CsRbTe2 [Pmc21] by DFT-HSE06 → calculated band gap Eg 1.74 eV
SrMgS2O8 [P-3m1, No. 164] by DFT-HSE06 → calculated band gap Eg 7.76 eV